{"formula": "(0 1 0)-oriented orthorhombic Ge5 Si1 W3 surface", "sg": "No. 42", "case": "slab thickness = 21.2 Å", "xc": "MACE-MPA-0 (machine-learned potential)", "surface energy γ [J/m2]": 1.21}
{"formula": "CoNiGeSi", "sg": "P21", "case": "(100) surface, 4.5 Å film", "xc": "PBE", "surface energy γ [J/m2]": 0.95}
{"formula": "α-cristobalite GeO2", "sg": "P41212", "case": "(100) surface, 5.0 Å film", "xc": "PBE", "remark": "doubtful: it includes the strain energy of another functional's geometry", "surface energy γ [J/m2]": 0.45}
{"formula": "TaSi", "sg": "P63/mmc", "case": "(0001) surface, 14.8 Å film", "xc": "LDA", "surface energy γ [J/m2]": 1.59}
{"formula": "(11-20)-oriented rhombohedral C1 S1 Ta2 surface", "sg": "No. 166", "case": "slab thickness = 8.1 Å", "xc": "SevenNet-0 (machine-learned potential)", "surface energy γ [J/m2]": 1.53}
{"formula": "(0 0 1)-oriented alpha-zirconium monosilicide surface", "case": "slab thickness = 7.9 Å", "xc": "PBEsol", "surface energy γ [J/m2]": 2.52}
{"formula": "Ga2AlPAs2", "sg": "P3m1", "case": "(11-20) surface, 7.9 Å film", "xc": "PBE+D3(BJ)", "remark": "doubtful: it includes the strain energy of another functional's geometry", "surface energy γ [J/m2]": 0.90}
{"formula": "(1 0 0)-oriented orthorhombic Ag3 Sn1 surface", "sg": "No. 59", "case": "slab thickness = 4.8 Å", "xc": "PBEsol", "surface energy γ [J/m2]": 0.79}
{"formula": "(1 0 0)-oriented orthorhombic As2 K2 Ni1 surface", "sg": "No. 63", "case": "slab thickness = 6.4 Å", "xc": "PET-OMat-S+D3(BJ) (machine-learned potential)", "surface energy γ [J/m2]": 0.41}
{"formula": "(11-20)-oriented rhombohedral As1 Ga1 In1 P1 surface", "sg": "No. 160", "case": "slab thickness = 8.3 Å", "xc": "PET-OMat-S+D3(BJ) (machine-learned potential)", "surface energy γ [J/m2]": 0.79}
{"formula": "(1 1 0)-oriented orthorhombic Cu3 Ni1 surface", "sg": "No. 47", "case": "slab thickness = 6.2 Å", "xc": "PBE", "surface energy γ [J/m2]": 1.47}
{"formula": "(1 1 0)-oriented tetragonal C1 Hf1 N2 Ti2 surface", "sg": "No. 139", "case": "slab thickness = 4.4 Å", "xc": "PBEsol", "surface energy γ [J/m2]": 1.63}
{"formula": "(11-20)-oriented rhombohedral Hf3 N2 surface", "sg": "No. 160", "case": "slab thickness = 6.4 Å", "xc": "SevenNet-0 (machine-learned potential)", "surface energy γ [J/m2]": 1.49}
{"formula": "(1 0 0)-oriented orthorhombic As2 Ga3 Sb1 surface", "sg": "No. 44", "case": "slab thickness = 8.2 Å", "xc": "PET-MAD-S 1.6 (machine-learned potential)", "surface energy γ [J/m2]": 0.60}
{"formula": "(11-20)-oriented rhombohedral As1 P1 Sn1 Zn1 surface", "sg": "No. 160", "case": "slab thickness = 4.1 Å", "xc": "PET-OMAD-S (machine-learned potential)", "surface energy γ [J/m2]": 0.54}
{"formula": "(0 1 0)-oriented orthorhombic Si4 Ta1 Ti1 surface", "sg": "No. 38", "case": "slab thickness = 3.5 Å", "xc": "PBEsol", "surface energy γ [J/m2]": 2.25}
{"formula": "white tin (elemental tin)", "case": "(0 0 1) surface plane, slab thickness = 11.1 Å", "xc": "LDA (VWN)", "remark": "doubtful: it includes the strain energy of another functional's geometry", "surface energy γ [J/m2]": 0.58, "measured": "Sn (I41/amd): mean surface energy 0.68 J/m² (at the melting point)"}
{"formula": "(0 1 0)-oriented monoclinic ordered Zr0.25Ti0.75N surface", "sg": "No. 12", "case": "slab thickness = 7.7 Å", "xc": "LDA", "remark": "doubtful: it includes the strain energy of another functional's geometry", "surface energy γ [J/m2]": 3.16}
{"formula": "(1 1 0)-oriented magnesia surface", "case": "slab thickness = 15.0 Å", "xc": "PBE", "surface energy γ [J/m2]": 2.16, "measured": "MgO (Fm-3m): mean surface energy 1 J/m² (298 K)"}
{"formula": "RhSi", "sg": "P21/c", "case": "(001) surface, 7.7 Å film", "xc": "PBEsol", "remark": "doubtful: it includes the strain energy of another functional's geometry", "surface energy γ [J/m2]": 1.72}
{"formula": "vacancy-ordered double perovskite Rb2SnBr6", "sg": "Fm-3m", "case": "(111) surface, 12.3 Å film", "xc": "rSCAN", "remark": "doubtful: it includes the strain energy of another functional's geometry", "surface energy γ [J/m2]": 0.07}
{"formula": "(0 0 1)-oriented fcc metallic lead surface", "case": "slab thickness = 12.3 Å", "xc": "WC", "remark": "doubtful: it includes the strain energy of another functional's geometry", "surface energy γ [J/m2]": 0.44, "measured": "Pb (Fm-3m): mean surface energy 0.56 J/m² (generally measured just below the melting point)"}
{"formula": "(10-10)-oriented trigonal C3 Nb2 Ta1 surface", "sg": "No. 164", "case": "slab thickness = 5.5 Å", "xc": "PBE", "surface energy γ [J/m2]": 3.14}
{"formula": "rutile TiO2", "sg": "P42/mnm", "case": "(100) surface, 6.9 Å film", "xc": "PBE", "remark": "doubtful: it includes the strain energy of another functional's geometry", "surface energy γ [J/m2]": 0.80, "measured": "TiO2 (rutile, P42/mnm): mean surface energy 2.2 J/m² (calorimetry)"}
{"formula": "(11-20)-oriented hexagonal C2 Mg1 Y2 surface", "sg": "No. 187", "case": "slab thickness = 5.6 Å", "xc": "LDA", "remark": "doubtful: it includes the strain energy of another functional's geometry", "surface energy γ [J/m2]": 1.43}
{"formula": "(0 0 1)-oriented lacunar spinel Mo4GaS8 surface", "sg": "No. 216", "case": "slab thickness = 14.5 Å", "xc": "SevenNet-0 (machine-learned potential)", "surface energy γ [J/m2]": 0.34}
{"formula": "(1 0 0)-oriented tetragonal Ge2 La1 Pd2 surface", "sg": "No. 139", "case": "slab thickness = 4.3 Å", "xc": "PET-OMat-S (machine-learned potential)", "surface energy γ [J/m2]": 0.98}
{"formula": "(1 1 0)-oriented tetragonal ordered Mg0.5Hg0.5S surface", "sg": "No. 123", "case": "slab thickness = 8.1 Å", "xc": "PBE", "surface energy γ [J/m2]": 0.24}
{"formula": "β-FeB", "sg": "Pnma", "case": "(001) surface, 5.9 Å film", "xc": "PBEsol", "surface energy γ [J/m2]": 3.23}
{"formula": "(11-20)-oriented delta-tungsten mononitride surface", "case": "slab thickness = 7.1 Å", "xc": "PBEsol", "surface energy γ [J/m2]": 2.13}
{"formula": "(1 0 1)-oriented tetragonal zirconium oxide surface", "sg": "No. 137", "case": "slab thickness = 5.9 Å", "xc": "r²SCAN+D3(BJ)", "surface energy γ [J/m2]": 1.41, "measured": "ZrO2 (tetragonal, P42/nmc): mean surface energy 0.9 J/m² (nanostructure, surface enthalpy, nanocrystalline samples, area from XRD crystallite size, oxide melt solution calorimetry)"}
{"formula": "(0 1 0)-oriented monoclinic Al1 Ga1 In1 Sb3 surface", "sg": "No. 8", "case": "slab thickness = 19.9 Å", "xc": "MACE-MPA-0 (machine-learned potential)", "surface energy γ [J/m2]": 0.42}